Simulation summary

crystal	case	theory	remark	isotropic ¹³C hyperfine coupling constant [MHz]	dipolar part of the ¹³C hyperfine interaction, (A∥ − A_iso)/2 [MHz]
zinc-blende SiC	silver substitutional on silicon (Ag_{Si}), 3C polytype, charge -1, spin 1, about C3v symmetry, nucleus: C with 4 Si at 1.87 to 1.90 Å, 2.92 Å from the atom with the most spin, mean of 6 alike	r²SCAN on HSE06 geometries	in a test radical the isotropic part was over 25% off the all-electron value	9.54	2.01